Simulation summary

With r2SCAN meta-GGA, we obtain for the (010) surface of Na2Ni3Ge5 in Ibam (remark: on (010), O next to Na, H to Ge, Na and Ni) an activation barrier Ea for dissociative adsorption of H₂O(g) calculated with the r2SCAN functional of 0.34 eV, an energy barrier for H₂O dissociation from the molecularly adsorbed state (r²SCAN) of 0.86 eV and a transition-state (TS) energy for H₂O splitting at the r2SCAN level of 0.34 eV.